Simulation summary

* KRb3SeTe (space group R3m): WC (remark: doubtful: it includes the strain energy of another functional's geometry) energy of mixing from Rb4SeTe and K4SeTe in the R-3m structure 8.527 meV/atom